First-principles data

Compound; Case; Method; Remark; Longitudinal surface stress along the 5.25 Å edge of the surface cell (negative if compressive) [N/m]; Surface stress component perpendicular to the 5.25 Å axis (positive in tension) [N/m]; Absolute value of the shear surface stress τ_xy with x parallel to the 5.25 Å lattice vector [N/m]
a free-standing (011) film of 12 cation layers cut from polar orthorhombic (Pca21) Hf0.5Zr0.5O2; polar axis c, Hf and Zr in alternate planes, with 3 H2O taken up on each face and 1 × (H⁺ taken off on the positive face and H⁺ added on the negative face) per 37 Å² cell; r2SCAN+rVV10; not checked against measurements; -0.18; 1.18; 0.12